DFT results

LaO7ScSi2 (C2); GGA-PBE; shortest distance from Sc to its first shell of neighbours: 2.095 Å; longest distance from Sc to its first shell of neighbours: 2.207 Å
SrPbTi2O6 (I-42m); GGA-PBE; formation energy: -2.73 eV per atom